Calculated properties

[a collision-limit estimate on r2SCAN-D4//PBE0-D3(BJ)] the gas-phase reaction Hf(NMe2)2(OH)2 → Hf(NMe2)2(OH) + OH (remark: not checked against measurements): log10 of the upper limit to the high-pressure-limit rate constant (s⁻¹) at 200 °C = -41.0, log10 of the upper limit to the high-pressure-limit rate constant (s⁻¹) at 300 °C = -30.9, log10 of the upper limit to the high-pressure-limit rate constant (s⁻¹) at 400 °C = -23.8
[a collision-limit estimate on PBE0-D3(BJ)] gas-phase reaction Bi(SiMe3)Cl2 → BiCl2 + SiMe3 (remark: not checked against measurements): log10 of the upper limit to the high-pressure-limit rate constant (s⁻¹) at 200 °C = -5.6, log10 of the upper limit to the high-pressure-limit rate constant (s⁻¹) at 300 °C = -1.3, log10 of the upper limit to the high-pressure-limit rate constant (s⁻¹) at 400 °C = 1.7
[a collision-limit estimate on CCSD(T)//PBE0-D3(BJ)] gas-phase reaction SEt2 → SEt + Et (remark: not checked against measurements): log10 of the upper limit to the high-pressure-limit rate constant (s⁻¹) at 200 °C = -12.9, log10 of the upper limit to the high-pressure-limit rate constant (s⁻¹) at 300 °C = -7.1, log10 of the upper limit to the high-pressure-limit rate constant (s⁻¹) at 400 °C = -3.1
[a collision-limit estimate on ωB97M-V//PBE0-D3(BJ)] gas-phase reaction ZnCl(NHtBu) → ZnCl + NHtBu (remark: not checked against measurements): log10 of the upper limit to the high-pressure-limit rate constant (s⁻¹) at 200 °C = -16.6, log10 of the upper limit to the high-pressure-limit rate constant (s⁻¹) at 300 °C = -10.4, log10 of the upper limit to the high-pressure-limit rate constant (s⁻¹) at 400 °C = -6.1
[a collision-limit estimate on PBE0-D3(BJ)] the gas-phase reaction NbF4(NiPr2) → NbF4 + NiPr2 (remark: not checked against measurements): log10 of the upper limit to the high-pressure-limit rate constant (s⁻¹) at 200 °C = -12.1, log10 of the upper limit to the high-pressure-limit rate constant (s⁻¹) at 300 °C = -6.5, log10 of the upper limit to the high-pressure-limit rate constant (s⁻¹) at 400 °C = -2.5
[a collision-limit estimate on r2SCAN-D4//PBE0-D3(BJ)] gas-phase reaction Hf(NH2)3(NMe2) → Hf(NH2)3 + NMe2 (remark: not checked against measurements; a structure keeps a stray imaginary mode): log10 of the upper limit to the high-pressure-limit rate constant (s⁻¹) at 200 °C = -20.5, log10 of the upper limit to the high-pressure-limit rate constant (s⁻¹) at 300 °C = -13.6, log10 of the upper limit to the high-pressure-limit rate constant (s⁻¹) at 400 °C = -8.7
[a collision-limit estimate on CCSD(T)//PBE0-D3(BJ)] gas-phase reaction Te(vinyl)2 → Te(vinyl) + vinyl (remark: not checked against measurements): log10 of the upper limit to the high-pressure-limit rate constant (s⁻¹) at 200 °C = -9.8, log10 of the upper limit to the high-pressure-limit rate constant (s⁻¹) at 300 °C = -4.8, log10 of the upper limit to the high-pressure-limit rate constant (s⁻¹) at 400 °C = -1.3
[a collision-limit estimate on ωB97M(2)//PBE0-D3(BJ)] gas-phase reaction YCl3(AsH3) → YCl3 + AsH3 (remark: not checked against measurements): log10 of the upper limit to the high-pressure-limit rate constant (s⁻¹) at 200 °C = 8.6, log10 of the upper limit to the high-pressure-limit rate constant (s⁻¹) at 300 °C = 10.1, log10 of the upper limit to the high-pressure-limit rate constant (s⁻¹) at 400 °C = 11.1
[a collision-limit estimate on CCSD(T)//PBE0-D3(BJ)] gas-phase reaction InMe2(SiCl3) → InMe2 + SiCl3 (remark: not checked against measurements): log10 of the upper limit to the high-pressure-limit rate constant (s⁻¹) at 200 °C = -11.9, log10 of the upper limit to the high-pressure-limit rate constant (s⁻¹) at 300 °C = -6.6, log10 of the upper limit to the high-pressure-limit rate constant (s⁻¹) at 400 °C = -2.8
[a collision-limit estimate on ωB97M-V//PBE0-D3(BJ)] gas-phase reaction AlCp3 → AlCp2 + Cp (remark: not checked against measurements): log10 of the upper limit to the high-pressure-limit rate constant (s⁻¹) at 200 °C = -10.4, log10 of the upper limit to the high-pressure-limit rate constant (s⁻¹) at 300 °C = -5.2, log10 of the upper limit to the high-pressure-limit rate constant (s⁻¹) at 400 °C = -1.5
[a collision-limit estimate on r2SCAN-D4//PBE0-D3(BJ)] gas-phase reaction Ti(CF3)(OMe)3 → Ti(CF3)(OMe)2 + OMe (remark: not checked against measurements; a species has a lower, rearranged form): log10 of the upper limit to the high-pressure-limit rate constant (s⁻¹) at 200 °C = -25.3, log10 of the upper limit to the high-pressure-limit rate constant (s⁻¹) at 300 °C = -17.4, log10 of the upper limit to the high-pressure-limit rate constant (s⁻¹) at 400 °C = -11.9
[a collision-limit estimate on r2SCAN-D4//PBE0-D3(BJ)] gas-phase reaction Cu(hfac)(thf) → Cu(hfac) + THF, hfac: hexafluoroacetylacetonato, thf: tetrahydrofuran (remark: not checked against measurements): log10 of the upper limit to the high-pressure-limit rate constant (s⁻¹) at 200 °C = 5.2, log10 of the upper limit to the high-pressure-limit rate constant (s⁻¹) at 300 °C = 7.5, log10 of the upper limit to the high-pressure-limit rate constant (s⁻¹) at 400 °C = 9.1